- CuLa2 [Cmcm, orthorhombic]: r2SCAN volume 28.5 Å³ per atom
- PuMnNaCl6 [P-31c, trigonal]: r2SCAN+U+rVV10 magnetic moment 0.00 μB per atom
- LiSr2Al(CN2)4 [C2/c]: r2SCAN (remark: elastically unstable) density 2.70 g/cm³
- CuCaSrSb2 [Cmc21, orthorhombic]: r2SCAN+rVV10 plasma frequency 2.42 eV, rms Fermi velocity 3.38 ×10⁵ m/s, resistivity times mean free path 30.5 ×10⁻¹⁶ Ω m², lowest plasma frequency 1.63 eV, highest plasma frequency 3.05 eV, resistivity times mean free path along best axis 20.7 ×10⁻¹⁶ Ω m²
- RhMgCa2O6 [C2/m, monoclinic]: r2SCAN electron effective mass 0.86 electron masses
- GaTeF [Pm, monoclinic]: r2SCAN+rVV10 bulk over shear modulus 1.61, longitudinal sound speed 3.05 km/s, transverse sound speed 1.78 km/s, mean sound speed 1.97 km/s, Debye temperature 207 K, minimum lattice thermal conductivity 0.46 W/(m K)
- Sn2ScCuS5 [Cmc21, orthorhombic]: r2SCAN elastic constant (C11) 129 GPa, elastic constant (C12) 27.5 GPa, elastic constant (C13) 34.5 GPa, elastic constant (C22) 81.4 GPa, elastic constant (C23) 31.0 GPa, elastic constant (C33) 77.5 GPa
- Zn2SrBaSi2 [P-3m1, trigonal]: r2SCAN absorption of a small sphere in water (400 to 700 nm) 15 μm²/μm³, absorption of a small sphere in water (700 to 1350 nm) 4.0 μm²/μm³